Calculations on In3SnSr3 (No. 12) with DFT-r2SCAN yield a resistivity times mean free path along worst axis of 137 ×10⁻¹⁶ Ω m².

With r²SCAN+U, we obtain for C2CeCsO6 (No. 15) an other spins edge below the valence band top of 2.06 eV and an other spins edge above the conduction band bottom of 0.72 eV.

Calculations on Ag2AlAsS4 (No. 1) with DFT-r2SCAN yield a distance to the next valence band of 0.26 eV.

With r²SCAN+U, we obtain for F6KNiRb2 (No. 139) an effective density of valence states at 300 K of 5.7e+20 per cm³, a distance to the next valence band of its spin of 1.10 eV and a distance to the valence top of the other spin of 1.03 eV.

With r²SCAN+U, we obtain for Ag2FeO6Sb (No. 14) an elastic constant (C44) of 70.2 GPa, an elastic constant (C55) of 71.7 GPa, an elastic constant (C66) of 81.0 GPa, an elastic constant (C15) of -16.1 GPa, an elastic constant (C25) of -2.9 GPa and an elastic constant (C35) of 1.7 GPa.

With r²SCAN+rVV10, we obtain for C12H7FO3 (No. 2) a distance to the next valence band of 0.00 eV.

Calculations on BaIn3Ir2 (No. 63) with DFT-r2SCAN yield an elastic constant (C44) of 52.3 GPa, an elastic constant (C55) of 43.7 GPa and an elastic constant (C66) of 2.5 GPa.

With DFT-r2SCAN, we obtain for BBa2Ge2Ir2 (No. 12) a calculated band gap with spin-orbit coupling of 0.00 eV.

Calculations on BCa2Ir (No. 160) with r²SCAN+rVV10 yield a shear modulus of 19.3 GPa, a Young's modulus of 52.2 GPa, a Poisson ratio of 0.35, a density of 5.26 g/cm³, a hydrostatic bulk modulus of 56.0 GPa and a universal anisotropy index of 4.4.

With DFT-r2SCAN, we obtain for RuScZr2 (No. 71) a reflectance (450 nm) of 52 %, a reflectance (550 nm) of 56 %, a reflectance (633 nm) of 55 % and a reflectance (650 nm) of 55 %.

Calculations on GeRu5Si2Zr2 (No. 127) with DFT-r2SCAN yield an elastic constant (C11) of 350 GPa, an elastic constant (C12) of 178 GPa, an elastic constant (C13) of 159 GPa, an elastic constant (C33) of 321 GPa, an elastic constant (C44) of 102 GPa and an elastic constant (C66) of 132 GPa.

With DFT-r2SCAN, we obtain for CoMn2V (No. 225) a nearest neighbours (Mn–Co) of 2.53 Å and a nearest neighbours (V–Mn) of 2.53 Å.

Calculations on Ag3NaSe4V (No. 215) with r²SCAN+rVV10 yield a nearest neighbours (V–Se) of 2.42 Å, a nearest neighbours (Ag–Se) of 2.60 Å and a nearest neighbours (Na–Se) of 2.94 Å.

Calculations on AgCuO6P2 (No. 15) with DFT-r2SCAN yield a field gradient Vzz (Ag) of -9.86 ×10²¹ V/m², a field gradient's asymmetry (Ag) of 0.53, a field gradient Vzz (Cu) of -7.36 ×10²¹ V/m², a field gradient's asymmetry (Cu) of 0.25, a quadrupole coupling size (Cu) of 39.1 MHz and a highest NQR line (Cu) of 19.8 MHz.

With DFT-r2SCAN, we obtain for ZrFeB4 (Cmmm) a states at the Fermi level per eV per atom of its element (Zr 4d) of 0.22, a states at the Fermi level per eV per atom of its element (Fe 3d) of 0.67 and a states at the Fermi level per eV per atom of its element (B 2p) of 0.063.

Calculations on CaCuSn (No. 62) with DFT-r2SCAN yield a volume of 22.0 Å³/atom.